Simulation summary

C2F6Hg2O6S2 (P-1), at 1.5 gigapascals by r²SCAN+D3(BJ) (remark: without LO-TO splitting) -> highest zone-center phonon 1267 cm-1
Mo2CuCo5 (Amm2) by r²SCAN (remark: doubtful: a missing or small moment may come from starting with too little spin, or none) -> density of states within about 0.2 eV of the Fermi level 0.755 states/eV per atom
MnPt3Ni4 (P4/mmm), (001) plane strained biaxially by +0.5% by PBEsol (remark: not the ground state) -> strain normal to the (001) plane -0.796 %
Cr7Pb (I4/mmm), keeping the Cr7Ga lattice by r²SCAN (remark: doubtful) -> transverse speed of sound in a polycrystal 3.471 km/s, elastic Debye temperature 481.8 K
TiIrCuIn (F-43m), (111) plane strained biaxially by +0.8% by PBEsol -> density of states within about 0.2 eV of the Fermi level 0.857 states/eV per atom, mean Fermi velocity 2.835 10⁵ m/s, energy relative to the unstrained cell 1.542 meV/atom, mean in-plane stress, positive in tension 2.144 GPa
VFeNi4 (Cmmm) by MGGAC (remark: doubtful) -> density of states within about 0.4 eV of the Fermi level 0.838 states/eV per atom, spin polarisation near the Fermi level -1.92 %, largest spin moment on one atom 2.691 μB
Mn2RuC6As6 (P-31m) by PBEsol (remark: not the ground state) -> volume 19.8 Å³/atom
ZrTaGaC (P-3m1), ordering with P-3m1 symmetry, 17% of pairs unlike by PET-OMat-S (machine-learned potential) -> energy relative to the P-3m1 order with 0% unlike pairs -14.75 meV/atom
NbAu5 (Cmmm) by HSE06 -> computed band gap 0.00 eV
C6H4BrNO (P21), at 4 gigapascals by rVV10 -> electron effective mass 3.80 m_e
YSO (P1) by HISS -> hole mass (harmonic mean over directions) 1.686 m_e
Sc3Sn (Pm-3m) by PBEsol -> bulk modulus 70 GPa
LaMnNP (P4/nmm), +3% biaxial (001) strain at constant perpendicular cell length by HSE06 -> density of states within about 0.2 eV of the Fermi level 0.082 states/eV per atom, spin polarisation near the Fermi level 42.51 %, largest spin moment on one atom 2.150 μB
ZrTeSe4 (C2/m) by rev-vdW-DF2 -> electron effective mass 0.12 m_e
Zr4AlCN4 (Imm2) by MACE-MPA-0 (machine-learned potential) (remark: without LO-TO splitting) -> highest zone-center phonon 529 cm-1
EuRh2 (Fd-3m), -2.4% biaxial strain in the (001) plane by PBEsol+U -> density of states within about 0.2 eV of the Fermi level 1.378 states/eV per atom, spin polarisation near the Fermi level 45.68 %, largest spin moment on one atom 6.688 μB